First-principles data

Rh2NiS4 (I41/amd), arsenic atom occupying a sulfur lattice site, 1 in every 16 substituted
functional: HSE06
remark: doubtful: it includes the strain energy of another functional's geometry
energy of substitution: 0.6 eV